First-principles data

r2SCAN + SOC predicts that free holes in Sr3BaSb2O [I4mm, tetragonal] (remark: The undoped crystal's own electrons and holes change the coefficient by 10 μV/K or more up to 10¹⁸ per cm³ at 900 K, and the second set's often at heavier doping and lower temperature too. Those values hang on the gap, and on giving electrons and holes the same relaxation time. r2SCAN usually makes a gap too narrow. HSE06 gives these bands a gap of 1.13 eV) has a thermoelectric power at 900 K and a carrier density of 1e+18 cm⁻³ of 539 μV/K, a thermoelectric power at 900 K and a carrier density of 1e+19 cm⁻³ of 373 μV/K, a thermoelectric power at 900 K and a carrier density of 1e+20 cm⁻³ of 190 μV/K and a thermoelectric power at 900 K and a carrier density of 1e+21 cm⁻³ of 75 μV/K.
r²SCAN predicts that BiPbO2Cl [Cmcm, orthorhombic] (remark: without LO-TO splitting) has a highest phonon wavenumber at q = 0 (without LO–TO splitting) of 540 cm-1.
r2SCAN+rVV10 gives AlPSe4 [P-42c, tetragonal] a mean atomic volume of 28 Å3/atom.
r²SCAN predicts that RhBiSe [P2_13, cubic] has a position of the strongest infrared absorption band of 148 cm-1, an absolute infrared intensity of the most intense band of 377 km/mol, a sum of IR intensities of 731 km/mol and a highest polar LO phonon frequency of 227 cm-1.
r²SCAN gives CaFe2O4-type strontium yttrium oxide (at T = 600 K) a median group speed of heat-carrying modes in the direction of best heat conduction of 2.2 km s⁻¹ and a median relaxation time τ of the heat carriers in the direction of maximum thermal conductivity of 1.3 ps.
HSE06 + SOC predicts that SnZrTe [P4/nmm, tetragonal] has an intrinsic carrier density at room temperature of 1.8e+20 per cm³, an intrinsic carrier density at 600 K of 3e+20 per cm³ and an intrinsic carrier density at 900 K of 4.5e+20 per cm³.
r²SCAN predicts that Sn2SeS [Pmc2_1, orthorhombic] has a powder SHG coefficient of 8.57 pm/V, a maximum second-order NLO coefficient d for co-polarized fundamental and SH waves of 17.6 pm/V and a Miller coefficient of 0.004 pm/V.
HSE06 + SOC predicts that electrons in the conduction band of calcium carbide-III has a thermoelectric power at room temperature and a carrier density of 1e+18 cm⁻³ of -485 μV/K, a thermoelectric power at room temperature and a carrier density of 1e+19 cm⁻³ of -289 μV/K, a thermoelectric power at room temperature and a carrier density of 1e+20 cm⁻³ of -117 μV/K and a thermoelectric power at room temperature and a carrier density of 1e+21 cm⁻³ of -29 μV/K.
r2SCAN + SOC predicts that electrons in the conduction band of Zn4RbP3 [P4/mmm, tetragonal] (remark: The undoped crystal's own electrons and holes change the coefficient by 10 μV/K or more up to 10¹⁸ per cm³ at 600 K and up to 10¹⁹ at 900 K, and the second set's often at heavier doping and lower temperature too. Those values hang on the gap, and on giving electrons and holes the same relaxation time. r2SCAN usually makes a gap too narrow. HSE06 gives these bands a gap of 0.96 eV) has a thermoelectric power at room temperature and a carrier density of 1e+18 cm⁻³ of -414 μV/K, a thermoelectric power at room temperature and a carrier density of 1e+19 cm⁻³ of -218 μV/K and a thermoelectric power at room temperature and a carrier density of 1e+20 cm⁻³ of -49 μV/K.
r2SCAN+U predicts that cubic strontium nickel tungstate has a bulk modulus B of 156 GPa.
r2SCAN + SOC predicts that Bi4GeTe6S [P-3m1, trigonal] (remark: The undoped crystal's own electrons and holes change the coefficient by 10 μV/K or more up to 10¹⁹ per cm³ at 300 K, up to 10²⁰ at 600 K and up to 10²⁰ at 900 K, and the second set's often at heavier doping and lower temperature too. Those values, of which some even have their sign reversed, hang on the gap, and on giving electrons and holes the same relaxation time. r2SCAN usually makes a gap too narrow. HSE06 gives these bands a gap of 0.07 eV) has a σa/τ (undoped, 300 K) of 0.73 ×10¹⁸ per Ω m s, a σa/τ (undoped, 600 K) of 2.5 ×10¹⁸ per Ω m s and a σa/τ (undoped, 900 K) of 4.8 ×10¹⁸ per Ω m s.
HSE predicts that the 2p3/2 core orbital of aluminum in Al3GaSb4 [P-43m, cubic] has a VBM-referenced binding energy (BE) of 72.95 eV.
r²SCAN gives Mn2AlSi [I4/mmm] a phonon cutoff frequency of 376 cm-1, an arithmetic mean of the phonon frequencies of 246 cm-1, a first-moment Debye temperature of 471 K, a maximum phonon gap of 0 cm-1, a vibrational zero-point energy of 45.7 meV per atom and a cV(298 K) of 0.534 J/(g K).
r2SCAN+U predicts that CoZn2TeO6 [C2/c, monoclinic] (at T = 300 K) has a median mean free path Λ of thermal energy carriers of 120 nm, a median group velocity vg of the heat carriers of 3.1 km s⁻¹ and a median lifetime of heat-carrying phonons of 31 ps.
r²SCAN gives Sr4Sn4O11 [Pm] (remark: has imaginary modes) a phonon ω_min (imaginary modes negative) of -53 cm-1, a phonon cutoff frequency of 750 cm-1 and a highest zone-centre LO frequency of 747 cm-1.
HSE06 + SOC gives MoP2 [Cmc21] a σa/τ (undoped, 300 K) of 61 ×10¹⁸ per Ω m s, a σa/τ (undoped, 600 K) of 62 ×10¹⁸ per Ω m s, a σa/τ (undoped, 900 K) of 64 ×10¹⁸ per Ω m s, an undoped electrical conductivity over relaxation time along the b axis at room temperature of 44 ×10¹⁸ per Ω m s, an undoped electrical conductivity over relaxation time along the b axis at 600 K of 46 ×10¹⁸ per Ω m s and an undoped electrical conductivity over relaxation time along the b axis at 900 K of 48 ×10¹⁸ per Ω m s.